Simulation summary

When TiCo$_{2}$Sn (space group I4/mmm) is calculated with PET-OMat-S (machine-learned potential), the highest zone-centre vibration of the computed cell is 252.2 cm⁻¹.

We ran DFT-LDA on Ag$_{2}$ZnGeSe$_{2}$S$_{2}$ (space group C2) and found that its highest zone-centre vibration of the computed cell is 356.7 cm⁻¹.

When AlGaS$_{2}$Se (space group Cm) is calculated with DFT (PBEsol) (remark: doubtful: it relaxed to a cell whose proportions differ from the given one's by over 8%), the highest zone-centre vibration of the computed cell is 426.6 cm⁻¹.

When Na$_{2}$Ag$_{2}$Br$_{3}$I (space group P4/mmm) is calculated with HSE06 hybrid DFT, the highest zone-centre vibration of the computed cell is 185.4 cm⁻¹ and the hole mass (harmonic mean over directions) is 0.467 m_e.

When Ag$_{2}$O (space group P4$_{2}$/mnm) is calculated with HSE06 hybrid DFT, the highest zone-centre vibration of the computed cell is 417.4 cm⁻¹.

We ran DFT (PBEsol) on K2PdBr4 (space group I4/mmm) and found that its highest zone-centre vibration of the computed cell is 257.5 cm⁻¹.

We ran r2SCAN+D3(BJ) on B$_{2}$AsP (space group Cm) and found that its highest zone-centre vibration of the computed cell is 783.0 cm⁻¹.

We ran PET-OMat-S (machine-learned potential) on Cu3AsSe2S2 (space group Cmm2) and found that its highest zone-centre vibration of the computed cell is 298.2 cm⁻¹ and its energy of mixing from Cu3AsS4 and Cu3AsSe4 in the P-43m structure is 6.555 meV/atom.

When Be3CdSe4 (space group P-43m) is calculated with DFT (PBEsol), the highest zone-centre vibration of the computed cell is 524.0 cm⁻¹ and the energy of mixing from BeSe and CdSe in the F-43m structure is 80.64 meV/atom.

When SiGeC$_{2}$ (space group P$\bar{4}$m2) is calculated with DFT (PBEsol), the highest zone-centre vibration of the computed cell is 790.8 cm⁻¹ and the energy of mixing from SiC and GeC in the F-43m structure is 6.702 meV/atom.

When Co$_{2}$Ge (space group Fm$\bar{3}$m) is calculated with r2SCAN meta-GGA (remark: doubtful: the run may have ended in a false, metastable or unconverged electronic or spin state), the highest zone-centre vibration of the computed cell is 259.3 cm⁻¹.

We ran DFT (PBEsol) on stannite Ag$_{2}$CoSnS$_{4}$ (-1.6% (100) biaxial strain) and found that its highest zone-centre vibration of the computed cell is 325.6 cm⁻¹, its largest spin moment on one atom is 1.887 μB, its energy relative to the unstrained cell is 1.745 meV/atom and its mean in-plane stress, positive in tension is -0.817 GPa.

We ran DFT (PBEsol) on Rb3AuC4N4 (space group R3c) and found that its highest zone-centre vibration of the computed cell is 2098 cm⁻¹.

When LaPbS2Cl (space group P21/m) is calculated with r2SCAN meta-GGA, the highest zone-centre vibration of the computed cell is 279.7 cm⁻¹.

When CuAlSeS (space group Pm) is calculated with r2SCAN meta-GGA, the highest zone-centre vibration of the computed cell is 487.7 cm⁻¹ and the energy of mixing from CuAlSe2 and CuAlS2 in the P42/m structure is 0.941 meV/atom.

We ran PET-MAD-S 1.6 (machine-learned potential) on Rb$_{2}$KPdCl$_{5}$F (space group Cm) and found that its highest zone-centre vibration of the computed cell is 447.2 cm⁻¹ and its energy of mixing from Rb2KPdF6 and Rb2KPdCl6 in the I4/m structure is -1.996 meV/atom.